DFT results

compound  space group  method  remark  result
Li4Sn3Se8(010) surface  No. 12  r²SCAN  -  surface energy 0.25 J/m2
YTh5(131) surface  No. 65  RPBE  on (131), next to Th and Y  barrier to splitting adsorbed CO2 in RPBE 0.05 eV; energy of CO2's fragments side by side in RPBE -3.48 eV